r2SCAN+rVV10 gives a single Cu adatom on Zr-substituted Mo(110) (Zr in 1/4 of the top layer) (remark: not checked against measurements; the added element's arrangement is assumed) a hopping diffusion barrier E_hop along the lowest-barrier direction of 0.682 eV.
PBEsol predicts that Al_1 on Ir(111) (remark: the same calculation in r2SCAN+rVV10 missed its lab check on barriers) has a hopping diffusion barrier E_hop along the lowest-barrier direction of 0.247 eV.
r2SCAN+rVV10 predicts that a single Mo adatom on one layer of pseudomorphic Zn on Cu(111) (remark: not checked against measurements; functionals disagree on its spin; the added element's arrangement is assumed) has a hopping diffusion barrier E_hop along the lowest-barrier direction of 0.079 eV.
r2SCAN+rVV10 predicts that a single Pd adatom on clean GaN(101̄0) (remark: this method missed its lab check on barriers) has a hopping diffusion barrier E_hop along the lowest-barrier direction of 0.458 eV and a surface migration energy by the hopping mechanism, second easiest direction of 0.693 eV.
rev-vdW-DF2 predicts that a single Pt adatom on graphene (remark: the same calculation in r2SCAN+rVV10 missed its lab check on barriers) has a hopping diffusion barrier E_hop along the lowest-barrier direction of 0.154 eV.
RPBE gives a single Cu adatom on Hf(0001) (remark: the same calculation in r2SCAN+rVV10 missed its lab check on barriers; the slab's magnetism may be an artefact) a hopping diffusion barrier E_hop along the lowest-barrier direction of 0.120 eV.
r2SCAN+rVV10 gives a single Zn adatom on bare α-quartz SiO2(0001), closed by siloxane bridges (remark: this method missed its lab check on barriers) a hopping diffusion barrier E_hop along the lowest-barrier direction of 0.020 eV and a surface migration energy by the hopping mechanism, second easiest direction of 0.024 eV.
PBEsol predicts that a single ruthenium adatom on ruthenium (0001) with tungsten on a quarter of the top-layer lattice sites (remark: not checked against measurements; the added element's arrangement is assumed) has a hopping diffusion barrier E_hop along the lowest-barrier direction of 0.638 eV.
r2SCAN+rVV10 gives Ru_1 on Au(100) (remark: this method missed its lab check on barriers; the adatom is metastable, as it's lower once it enters or rearranges the surface) a hopping diffusion barrier E_hop along the lowest-barrier direction of 1.147 eV and an exchange-mechanism migration barrier of the adatom at the surface of 0.271 eV.
PBEsol predicts that a single Mo adatom on Ta(110) with Au in a quarter of its top layer (remark: not checked against measurements; the added element's arrangement is assumed) has a hopping diffusion barrier E_hop along the lowest-barrier direction of 1.285 eV and an exchange-mechanism migration barrier of the adatom at the surface of 1.068 eV.
RPBE predicts that a single Cu adatom on Co(0001) under 1.5% of biaxial compression (remark: not checked against measurements) has a hopping diffusion barrier E_hop along the lowest-barrier direction of 0.055 eV.
r2SCAN+rVV10 gives a single Co atom adsorbed on Ni(111) at a biaxial strain of −1.5% (remark: not checked against measurements) a hopping diffusion barrier E_hop along the lowest-barrier direction of 0.063 eV.
RPBE gives a single Ru adatom on Ge-substituted W(110) (Ge in 1/4 of the top layer) (remark: not checked against measurements; the added element's arrangement is assumed) a hopping diffusion barrier E_hop along the lowest-barrier direction of 0.803 eV and an exchange-mechanism migration barrier of the adatom at the surface of 0.221 eV.
RPBE predicts that a single Ru adatom on one layer of pseudomorphic Ru on Rh(111) (remark: not checked against measurements; functionals disagree on its spin; the added element's arrangement is assumed) has a hopping diffusion barrier E_hop along the lowest-barrier direction of 0.452 eV.
RPBE predicts that Mo_1 on Pt(111) (remark: the same calculation in r2SCAN+rVV10 missed its lab check on barriers) has a hopping diffusion barrier E_hop along the lowest-barrier direction of 0.404 eV.
r2SCAN+rVV10 gives a single Ir adatom on bare Ge(100), with buckled dimers (p(2×2)) (remark: this method missed its lab check on barriers; a lower site may have been missed; the adatom is metastable, as it's lower once it enters or rearranges the surface; it may sink or react before it hops) a hopping diffusion barrier E_hop along the lowest-barrier direction of 0.967 eV and a surface migration energy by the hopping mechanism, second easiest direction of 1.262 eV.
RPBE gives Mg/θ-TaN(0001) (single adatom, clean Ta-terminated surface) (remark: the same calculation in r2SCAN+rVV10 missed its lab check on barriers) a hopping diffusion barrier E_hop along the lowest-barrier direction of 0.128 eV.
rev-vdW-DF2 gives Al_1 on monolayer MoS₂ (remark: the same calculation in r2SCAN+rVV10 missed its lab check on barriers) a hopping diffusion barrier E_hop along the lowest-barrier direction of 0.186 eV.
r2SCAN+rVV10 gives Ru_1 on Os(0001) (remark: this method missed its lab check on barriers; functionals disagree on its spin) a hopping diffusion barrier E_hop along the lowest-barrier direction of 0.482 eV.
RPBE predicts that one Si adatom on O/TiN(111) (θ_O = 1 ML, O on the sites of the next N layer) (remark: the same calculation in r2SCAN+rVV10 missed its lab check on barriers; an idealized termination) has a hopping diffusion barrier E_hop along the lowest-barrier direction of 0.227 eV.
r2SCAN+rVV10 gives a lone Pt adatom on H/Si(111) with every first-layer Si atom bearing one H (remark: this method missed its lab check on barriers; it lies within the top layers, so is no ordinary adatom) a hopping diffusion barrier E_hop along the lowest-barrier direction of 0.866 eV.
RPBE gives a single Ru atom adsorbed on the Ti(0001) surface at a biaxial tensile strain of 3% (remark: not checked against measurements) a hopping diffusion barrier E_hop along the lowest-barrier direction of 0.236 eV and an exchange-mechanism migration barrier of the adatom at the surface of 1.133 eV.